Calculated properties

At the PBEsol on HSE06 geometries level, the vacancy-Al pair (V_O–Al_Hf) in HfZrO4 (hafnium zirconium oxide) (space group #7) (polar orthorhombic phase, Hf and Zr in alternate (001) planes, charge 0, spin 1/2, on the O site with 2 Hf and 2 Zr at a mean 2.19 Å, about C1 symmetry, nucleus: Zr with 6 O at 2.03 to 2.26 Å, 3.52 Å from the atom with the most spin) (remark: hardly checked against measurements for such a metal; the orbital term is left out, and may be large; the isotropic part lacks core polarization) shows an axial hyperfine parameter b of ⁹¹Zr (defined by A∥ = a + 2b) of -12.7 MHz. At the r²SCAN on HSE06 geometries level, interstitial H in monoclinic ZrO2 (space group #14) (charge 0, spin 1/2, about C1 symmetry, nucleus: Zr with 7 O at 2.05 to 2.30 Å, 5.71 Å from the atom with the most spin) (remark: hardly checked against measurements for such a metal; this charge is never the stable one; the orbital term is left out, and may be large; the isotropic part lacks core polarization; in a test radical the isotropic part was over 25% off the all-electron value) shows an axial hyperfine parameter b of ⁹¹Zr (defined by A∥ = a + 2b) of 0.45 MHz.